PBEsol gives Mg<sub>3</sub>Y<sub>3</sub>CuSi<sub>2</sub> in P-62m a density of states within about 0.2 eV of the Fermi level of 0.304 states/eV per atom, a shear modulus (Hill average) of 53.56 GPa, a Young's modulus (Hill average) of 129.8 GPa, an elastic constant C11 of 136.6 GPa, an elastic constant C12 of 29.61 GPa and an elastic constant C13 of 57.11 GPa.
HSE12s+SOC gives HfTa<sub>2</sub>N in P4/nmm a density of states within about 0.2 eV of the Fermi level of 0.472 states/eV per atom.
rev-vdW-DF2 gives InB<sub>4</sub>P<sub>3</sub>Sb<sub>2</sub> in R3m a density of states within about 0.2 eV of the Fermi level of 0.099 states/eV per atom.
r2SCAN gives LiCa<sub>2</sub>RuO<sub>6</sub> in I4/m (+0.8% uniaxial strain along [110]) a density of states within about 0.2 eV of the Fermi level of 0.318 states/eV per atom, a spin polarisation near the Fermi level of 98.30 %, a largest spin moment on one atom of 0.628 μB, an energy relative to the unstrained cell of 0.249 meV/atom and a uniaxial stress, positive in tension of 0.904 GPa.